Simulation summary

rev-vdW-DF2//r²SCAN+rVV10 gives the removal of one surface atom as RuCl3(g) on initially bare Ru(10-10), after adsorbing 6.5 Cl per nm² (0.92 nm² cell) (remark: not checked against measurements; an upper bound; r2SCAN+rVV10's magnetism here may be an artefact) an energy of removal at the most favourable site found, using surface ligands where any are needed of 8.36 eV.
LAK ΔSCF on r²SCAN geometries gives an O atom (neighbours Ga at 1.77 Å (which has 3 O), Zn at 1.98 Å (4 O), Zn at 2.04 Å (4 O); 3.35 Å from the defect) at an O vacancy (charge +2; the missing O was bonded to 1 Ga and 2 Zn; nearest metals Zn at 1.7 Å, Ga at 2.6 Å, Zn at 3.1 Å, Zn at 3.2 Å and Ga at 3.3 Å) in amorphous Ga-Zn-O with Ga:Zn = 1:2 (remark: not checked against measurements; a learned potential made the glass; without the cell's charged background, about 0.2 eV higher per unit of positive charge) a ΔE$_B$(O 1s) with respect to the pristine-film O average of 0.60 eV.
HSE predicts that a Na interstitial next to Ga substituting for Si (Na$_\text{i}$–Ga$_\text{Si}$) in low quartz (SiO$_2$) (energetically preferred configuration in each charge state) (remark: not checked against measurements) has a ΔV$_{rel}$ (q = +1, E$_F$ = E$_V$) of 21.1 Å^3 and a relaxation volume for q = +1, E$_F$ at the CBM of 37.9 Å^3.
HISS predicts that Hg substituting for Mg (Hg$_\text{Mg}$) in periclase (MgO) (N↑ − N↓ equivalent to 1 μB at q = -1 and 0 μB at q = -2) (remark: such values missed their lab check) has an emission FWHM at 0 K for hole capture in charge state -2 of 0.71 eV.